Simulation summary

GGA-PBEsol predicts that rhombohedral V₄W (R3̄m, rhombohedral) has a lowest optical phonon at the zone centre (negative if imaginary) of 185.3 cm⁻¹.

PET-MAD-S 1.6 (machine-learned potential) predicts that HfPd4Au4 (I4/mmm) has a lowest optical phonon at the zone centre (negative if imaginary) of 57.66 cm⁻¹.

rVV10 gives Mo2S2SeTe (Pm) a lowest optical phonon at the zone centre (negative if imaginary) of 114.2 cm⁻¹.

GGA-PBEsol predicts that Ti4Nb3 (I4/mmm) has a lowest optical phonon at the zone centre (negative if imaginary) of 56.22 cm⁻¹.

GGA-PBEsol gives tetragonal Cu₄Ni₄Pt (I4/mmm, tetragonal) a lowest optical phonon at the zone centre (negative if imaginary) of 129.8 cm⁻¹.

MACE-MPA-0 (machine-learned potential) predicts that orthorhombic MnPt₆Zn₅ (Cmmm, orthorhombic) (remark: not the ground state) has a lowest optical phonon at the zone centre (negative if imaginary) of 67.78 cm⁻¹.

SevenNet-l3i5 (machine-learned potential) gives monoclinic Ni₅Pt₄ (C2/m, monoclinic) a lowest optical phonon at the zone centre (negative if imaginary) of 64.40 cm⁻¹.

GGA-PBEsol gives monoclinic ordered Hg₀.₅Zn₀.₅Se (Cm, monoclinic) a lowest optical phonon at the zone centre (negative if imaginary) of 21.94 cm⁻¹.

GGA-PBEsol predicts that ZrMo2SiC4 (P3m1) has a lowest optical phonon at the zone centre (negative if imaginary) of 83.32 cm⁻¹.

GGA-PBEsol gives orthorhombic CaYZn₄ (Immm, orthorhombic) a lowest optical phonon at the zone centre (negative if imaginary) of -48.31 cm⁻¹.

GGA-PBEsol gives trigonal O₆SnTi₂ (P3̄1m, trigonal) a lowest optical phonon at the zone centre (negative if imaginary) of 26.25 cm⁻¹.

PET-OMat-S (machine-learned potential) gives cubic AlIrPdZr (F4̄3m, cubic) a lowest optical phonon at the zone centre (negative if imaginary) of 82.35 cm⁻¹.